According to band alignment in G0W0 (on r2SCAN's bands), the (001) surface of wolframite InTaO4 (P2/c) has an ionization energy (G0W0) of 8.68 eV and a G0W0 electron affinity of 2.92 eV. According to band alignment in G0W0 (on r2SCAN's bands), the CdS₄Zn₃ (1 1 0) surface (#215) has an ionization energy (G0W0) of 7.27 eV. At the band alignment in G0W0 (on r2SCAN's bands) level, the Ruddlesden-Popper Ba₂O₄Sn (0 0 1) surface (#139) shows an ionization energy (G0W0) of 5.26 eV and an electron affinity χ of the lowest-energy surface from G_0W_0 of 0.34 eV. According to band alignment in G0W0 (on r2SCAN's bands), the (110) surface of Ga7AlAs8 (F-43m) has an ionization energy (G0W0) of 5.84 eV, a G0W0 electron affinity of 4.16 eV, a height of the G0W0 conduction band minimum above the proton reduction level at pH 7 of -0.14 eV, a depth of the G₀W₀ valence band maximum below the water oxidation level at pH 7 of 0.59 eV and a limiting overpotential available for splitting neutral water at the most stable facet from one-shot GW of -0.14 eV. At the band alignment in G0W0 (on r2SCAN's bands) level, the PtRb₂Te₂ (0 1 1) surface (#71) shows an ionization energy (G0W0) of 4.20 eV and a G0W0 electron affinity of 2.10 eV. At the band alignment in G0W0 (on r2SCAN's bands) level, the Cd₄SeTe₃ (0 1 0) surface (#25) shows an ionization energy (G0W0) of 6.32 eV and an electron affinity χ of the lowest-energy surface from G_0W_0 of 4.73 eV. According to band alignment in G0W0 (on r2SCAN's bands), the SSe₃Zn₄ (101̄16) surface (#160) has an ionization energy (G0W0) of 6.90 eV and an electron affinity χ of the lowest-energy surface from G_0W_0 of 4.06 eV. According to band alignment in G0W0 (on r2SCAN's bands), the (100) surface of CoNbO4 (I41md) has an ionization energy (G0W0) of 7.42 eV and an electron affinity χ of the lowest-energy surface from G_0W_0 of 5.46 eV.